Simulation summary

Ti5CN4 in No. 166; phonons alone in PBEsol, at 300 K; electron mean free path λ (300 K): 5.0 nm